DFT results

crystal; symmetry; case; theory; remark; result
alpha-GaN; -; gallium on the nitrogen site (GaN), M_tot = 1 μ_B at q = -1, M_tot = 0 μ_B at q = -2; HSE06 + one-dimensional multiphonon theory; "the carrier changes its orbital on the way; other routes probably dominate; such values missed their lab check badly, and real capture can be far faster"; "σn(T = 300 K) for direct multiphonon capture of an electron at a defect of charge -1 9.6e-21 cm²; σn(T = 150 K) for direct multiphonon capture of an electron at a defect of charge -1 5.3e-22 cm²; σn(T = 450 K) for direct multiphonon capture of an electron at a defect of charge -1 3.4e-20 cm²; direct multiphonon electron capture coefficient at room temperature for the defect in charge state -1 2.5e-13 cm³/s; Ea of the electron capture cross section around 300 K, defect initially in charge state -1 0.09 eV"
Σ41 (910)[001] symmetric tilt grain boundary in fcc Rh; -; -; LAK + Landauer transport; the same calculation in r2SCAN missed its lab check; "resistance–area product (RA) 0.196 fΩ m²; 1 − T̄ (T̄ = mean electron transmission probability) 32.0 %; areal Landauer conductance 1.630 ×10¹⁵ S/m²"
ZnInGaO4; R3m; Nb on Ga's site, ordered model, charge +2, no free-carrier scattering, 1e20 defects/cm³, averaged over directions; HSE06 (partly with r²SCAN force constants) + T-matrix and Boltzmann transport; "the same calculation in r2SCAN missed its lab check on dopants that give free carriers; the defect's scattering is probably a little low; the real, disordered material conducts heat much less well; probably a little high, from the phonon mesh"; "lattice thermal conductivity suppression (1 − κL/κL,0) at room temperature 11 %; additional thermal resistivity at room temperature 4.7 m K/kW"
gas-phase reaction SiH3F → SiHF + H2; -; -; rev-vdW-DF2//PBE0-D3(BJ); not checked against measurements; ΔrH(298 K) 185.3 kJ mol⁻¹
N(CH3)2(ads) → CH3NCH2(ads) + H(ads) on CoSi(100) with mixed Co/Si termination; -; -; r²SCAN+rVV10//rev-vdW-DF2; "not checked against measurements; the slab's lower magnetic state isn't used"; reaction energy at infinite separation of the adsorbed species 0.19 eV
bare Mo(110); -; "MoO2Cl2 adsorbed on a full inhibitor layer of 1,2,4-triazole (bound by triazole → C2H3N3*; 2.6 per nm²), 1.54 nm² cell"; transition-state theory on optB88-vdW//r²SCAN+rVV10; "not checked against measurements; with estimated vibrations"; "Arrhenius activation energy of molecular desorption at 400 °C 2.45 eV; log10 of the molecular desorption rate constant in s⁻¹ at 250 °C -5.5; log10 of the molecular desorption rate constant in s⁻¹ at 400 °C -0.2; log10 of the molecular desorption rate constant in s⁻¹ at 550 °C 3.2"
BAs; F-43m; Sb on As's site at the coherent twin boundary on (111), a rotation twin, charge 0; PBEsol on rescaled r²SCAN geometries (VASP); not checked against measurements; ΔE_seg (site adjacent to the fault plane, nearest position, negative = segregation favored) -0.059 eV
low-density SiO2 glass; -; one NH3 molecule, transition state at a single cell's bottleneck: centre to nearest atom of the empty glass 2.79 Å, shortest guest–glass separation H···O 2.28 Å; r²SCAN+rVV10; "the glass is a bond-switching model; what the saddle joins is unconfirmed; the top is approximate, as no saddle converged"; "ω_harm of the guest (highest mode, fixed host) 3590 1/cm; harmonic vibrational frequency of the guest's 2nd highest mode with the glass atoms frozen 3590 1/cm; 3rd highest harmonic eigenfrequency of the guest with the glass immobilised 3460 1/cm; harmonic wavenumber ν̃ of the 4th highest guest mode in a rigid glass matrix 1650 1/cm; harmonic wavenumber ν̃ of the 5th highest guest mode in a rigid glass matrix 1640 1/cm; harmonic wavenumber ν̃ of the 6th highest guest mode in a rigid glass matrix 1050 1/cm"
wurtzite AlN with Ca on 8.33% of the cation sites and Zr on 8.33% of the cation sites; -; stress-free, one quasi-random Al40Ca4Zr4N48 cell, uniform polarization reversal through the layered hexagonal structure; r²SCAN; not checked against measurements; "polarisation switching barrier 204.8 meV per formula unit; energy of the switched state referenced to the as-built state, dopants staying on the same sites 14.9 meV per formula unit; spontaneous polarization Ps (half the switched charge along c) 121.7 μC/cm²"
a-In–Ga–Zn–O with cation ratio In:Ga:Zn = 1:1:4; -; "O atom (bonded to 1 In and 3 Zn; 3.12 Å from the defect) at an O vacancy holding one H (charge -1; as H on metal; the missing O was bonded to 1 Ga and 2 Zn; nearest metals Zn at 1.6 Å, Zn at 1.7 Å, Zn at 2.1 Å, Zn at 2.2 Å and Zn at 3.3 Å)"; r²SCAN; "such values missed their lab check; a learned potential made the glass; it may ionize in a larger cell; metals trap two of the electrons, and in HSE06 such forms are almost never as stable as charge +1; includes a lasting rearrangement of the glass"; "C_Q(¹⁷O) -2.58 MHz; η (EFG) 0.83"
H-saturated Si0.5Ge0.5(100)-(2×1) with one H per dimerized surface atom; -; band of the Si-H stretch of SiH bonded to three Ge (one mode per cell) at the reacting site before the step Si-H* + SiMe3(NMe2) → Si-SiMe3* + HNMe2, in-plane cell area of 1.2 nm²; r²SCAN+rVV10; one random arrangement of the alloy; "average bond length for the stretching mode 1.492 angstrom; longitudinal interatomic force constant (Cartesian IFC) of the bond 16.3 eV/Å²"
SiCl4 adsorbed on Si-terminated CoSi2(111); -; -; detailed balance with unit sticking on rev-vdW-DF2; this method missed its lab check on binding energies; "log10 k_des (s⁻¹) at 200 °C 12.0; log10 k_des (s⁻¹) at 300 °C 12.6; log10 k_des (s⁻¹) at 400 °C 12.9"
amorphous Si2N2O with surface concentrations [NH2] = 1.7 nm⁻², [OH] = 3.4 nm⁻² and [NH] = 3.4 nm⁻²; -; etch step (*NH)2(*O)Si(OH) + HCl(g) → (*NH)2(*O)SiCl + H2O(g) (HCl replacing OH), reacting Si: initial d(Si-O) = 1.62, 1.66 Å, d(Si-N) = 1.70, 1.73 Å, 1.62 Å bond broken, 1.18 nm² supercell; r²SCAN+rVV10; "one patch of a glass that a learned potential made; one site of one small amorphous model; the surface is metastable, as it has a lower form"; "q_Hirshfeld(reacting O, TS) -0.23 e; q_Hirshfeld(reacting Cl, TS) -0.12 e; q_Hirshfeld(reacting H, TS) 0.13 e"
atomic Al adsorbed on Al/Ni-terminated NiAl(110) precovered with 12.8 Al per nm²; -; in-plane cell area 0.94 nm²; RPBE//rev-vdW-DF2; the same calculation in rev-vdW-DF2 missed its lab check on clean surfaces; "formation energy with solid elemental Al as reference 0.15 eV; coverage-induced change in adsorption energy from the clean surface (positive if weaker) -0.19 eV"
Ag self-adatom at a close-packed step on Ag(100); -; -; r²SCAN+rVV10; this method missed its lab check on barriers; "hop barrier on the terrace at the top of the step 0.514 eV; Ed for hopping along the lower side of the step edge 0.316 eV; step-descent barrier by hopping, from the upper step edge 0.716 eV; step-edge (Ehrlich–Schwoebel) barrier for interlayer hopping, descent saddle minus terrace saddle 0.267 eV; interlayer diffusion barrier by the exchange (push-out) mechanism, from the upper step edge 0.509 eV; Ehrlich-Schwoebel (ES) barrier, exchange mechanism, as descent saddle minus terrace saddle 0.060 eV"
gas-phase reaction [ScPh3]2 → 2 ScPh3; -; -; ωB97M-V//PBE0-D3(BJ); not checked against measurements; "enthalpy of dissociation at 298 K 289.5 kJ mol⁻¹; Gibbs free energy change of the reaction at 298 K and 1 bar 224 kJ mol⁻¹; Gibbs free energy change of the reaction at 500 K and 1 bar 178 kJ mol⁻¹; Gibbs free energy change of the reaction at 700 K and 1 bar 133 kJ mol⁻¹"